Computed values

Crystal, Space group, System, Functional, Result
TiTaFeRu, "P4mm, #99", 99Ru nuclear gamma resonance (NGR) spectrum, r²SCAN, chemical isomer shift of Ru relative to ruthenium metal 0.05 mm/s; Ru quadrupole coupling constant 0.05 mm/s; electric field gradient (EFG) V_zz at ruthenium nuclei 0.67 ×10²¹ V/m²; EFG asymmetry parameter η at the Ru site 0.00
Ru3Be17, Im-3, 99Ru Mössbauer spectrum, r²SCAN, chemical isomer shift of Ru relative to ruthenium metal -0.20 mm/s; Ru quadrupole coupling constant -0.51 mm/s; electric field gradient (EFG) V_zz at ruthenium nuclei -6.59 ×10²¹ V/m²; EFG asymmetry parameter η at the Ru site 0.87
La4RuBi2, "I4/mmm, #139", 99Ru nuclear gamma resonance (NGR) spectrum, r²SCAN+rVV10, chemical isomer shift of Ru relative to ruthenium metal 0.08 mm/s; Ru quadrupole coupling constant -1.18 mm/s; electric field gradient (EFG) V_zz at ruthenium nuclei -15.2 ×10²¹ V/m²; EFG asymmetry parameter η at the Ru site 0.00
TiRuSi, Pnma, 99Ru Mössbauer spectrum, r²SCAN, chemical isomer shift of Ru relative to ruthenium metal -0.13 mm/s; Ru quadrupole coupling constant 0.25 mm/s; electric field gradient (EFG) V_zz at ruthenium nuclei 3.24 ×10²¹ V/m²; EFG asymmetry parameter η at the Ru site 0.88
RuIrF6, "R-3, #148", 99Ru nuclear gamma resonance (NGR) spectrum, r²SCAN, chemical isomer shift of Ru relative to ruthenium metal -0.83 mm/s; Ru quadrupole coupling constant 1.37 mm/s; electric field gradient (EFG) V_zz at ruthenium nuclei 17.6 ×10²¹ V/m²; EFG asymmetry parameter η at the Ru site 0.00
CsRuV2O8, C2/m, 99Ru Mössbauer spectrum, r²SCAN, chemical isomer shift of Ru relative to ruthenium metal 0.10 mm/s; Ru quadrupole coupling constant 0.09 mm/s; electric field gradient (EFG) V_zz at ruthenium nuclei 1.19 ×10²¹ V/m²; EFG asymmetry parameter η at the Ru site 0.36
MgRuTeO6, "P42nm, #102", 99Ru nuclear gamma resonance (NGR) spectrum, r²SCAN, chemical isomer shift of Ru relative to ruthenium metal -0.24 mm/s; Ru quadrupole coupling constant 1.39 mm/s; electric field gradient (EFG) V_zz at ruthenium nuclei 18.0 ×10²¹ V/m²; EFG asymmetry parameter η at the Ru site 0.09
WRuB, "C2/m, #12", 99Ru nuclear gamma resonance (NGR) spectrum, r²SCAN, chemical isomer shift of Ru relative to ruthenium metal -0.16 mm/s; Ru quadrupole coupling constant 0.39 mm/s; electric field gradient (EFG) V_zz at ruthenium nuclei 5.01 ×10²¹ V/m²; EFG asymmetry parameter η at the Ru site 0.90
Ag3Cd2RuO6, "C2/m, #12", 99Ru nuclear gamma resonance (NGR) spectrum, r²SCAN, chemical isomer shift of Ru relative to ruthenium metal 0.04 mm/s; Ru quadrupole coupling constant 0.21 mm/s; electric field gradient (EFG) V_zz at ruthenium nuclei 2.76 ×10²¹ V/m²; EFG asymmetry parameter η at the Ru site 0.01
Li2Mg2RuPdSn2, "P-4m2, #115", 99Ru nuclear gamma resonance (NGR) spectrum, r²SCAN, chemical isomer shift of Ru relative to ruthenium metal -0.48 mm/s; Ru quadrupole coupling constant -0.05 mm/s; electric field gradient (EFG) V_zz at ruthenium nuclei -0.66 ×10²¹ V/m²; EFG asymmetry parameter η at the Ru site 0.00
HfRuIn5, "P4/mmm, #123", 99Ru nuclear gamma resonance (NGR) spectrum, r²SCAN, chemical isomer shift of Ru relative to ruthenium metal -0.67 mm/s; Ru quadrupole coupling constant 0.17 mm/s; electric field gradient (EFG) V_zz at ruthenium nuclei 2.13 ×10²¹ V/m²; EFG asymmetry parameter η at the Ru site 0.00
Sc2RuC2, "P4/mbm, #127", 99Ru nuclear gamma resonance (NGR) spectrum, r²SCAN, chemical isomer shift of Ru relative to ruthenium metal -0.23 mm/s; Ru quadrupole coupling constant -0.04 mm/s